According to PBEsol on HSE06 geometries, a Ba–H defect pair (Ba_Hf–H_i) in monoclinic HfO2 (charge 0, spin 1/2, about C1 symmetry, nucleus: Hf with 7 O at 2.00 to 2.77 Å, 2.77 Å from the atom with the most spin) (remark: this charge is never the stable one) has a net spin on the atom (in its Voronoi cell) of -0.005 electrons.